Calculated properties

NdSe$_{3}$ in No. 63 (at the lattice parameters of NdTe$_{3}$) was studied in HSE06+D3(BJ), where its computed VBM–CBM gap equals 0.00 eV.